Simulation summary

[r2SCAN] RuSb2O6 (P4_2/mnm): 4d orbital population per Ru atom (occupied states) = 6.5, barycentre of the filled part of the Ru 4d band referenced to the Fermi energy = -1.90 eV, 5s orbital population per Sb atom (occupied states) = 0.9, barycentre of the filled part of the Sb 5s band referenced to the Fermi energy = -10.22 eV, 5p orbital population per Sb atom (occupied states) = 1.1, barycentre of the filled part of the Sb 5p band referenced to the Fermi energy = -7.81 eV
[r2SCAN] SrPdSi2 (Cmcm): real part of the dielectric function at 633 nm = -2.8, ε2 at 633 nm = 9.7
[r2SCAN] Ca3SiP4 (Pnma): volume = 21.8 Å³ per atom
[r2SCAN] SrMg4Cu (Pmma): principal EFG component Vzz at the Sr site = 2.67 ×10²¹ V/m², ηQ(Sr) = 0.26, modulus of the strontium nuclear quadrupole coupling e²Qq/h = 19.7 MHz, frequency of the uppermost Sr NQR line = 3.26 MHz, principal EFG component Vzz at the Cu site = -0.98 ×10²¹ V/m², ηQ(Cu) = 0.91